{"compound": "Hf2Ta3MoC6", "space_group": "P-3m1", "method": "DFT-r2SCAN", "E_form [eV per atom]": -0.76}